Calculated properties

Crystal; Space group; System; Theory; Remark; Computed energy band gap [eV]; observed
CdHgZn3S5; R3m, No. 160; +0.8% (0001) biaxial strain; MS2; -; 1.05; -
BiRuO3; R3c, No. 161; +1.5% (0001) biaxial strain; r2SCAN; -; 0.00; -
RuPtRh2Al8; C2/m, No. 12; -; r2SCAN; -; 0.00; -
InAlO3; P63/mmc; -; GW (G0W0@PBEsol); -; 4.10; -
NbPtS4; P2/m, No. 10; P = 0.5 GPa; r2SCAN+rVV10; -; 0.00; -
SrSnO3 (strontium stannate); Pm-3m, No. 221; with the lattice vectors of SrTiO3; PBEsol; -; 3.09; unstrained SrSnO3 (orthorhombic perovskite, Pnma): band gap 4.27 eV (indirect)
In4Al2As5Sb; Cm, No. 8; -; HSE06; -; 0.94; -
BiSb3Se2Te4; -; ultrathin sheet, uniaxially strained by +1% along a shortest lattice vector, transverse dimensions unchanged; HSE06@PBE; doubtful: the step to a band edge, which was taken from another method's bands, may not hold here; 1.05; -
GaBP2; R3m, No. 160; -; HSE06@PBE; -; 1.20; -
AuSbS2; R3m; -; HSE06; -; 0.76; -
Zn2SSe; P3m1, No. 156; +4.5% strain along [11-20], no Poisson relaxation; revTPSS; -; 1.39; -
Bi3SbTe6; -; ultrathin sheet; HSE06@PBE; -; 1.26; -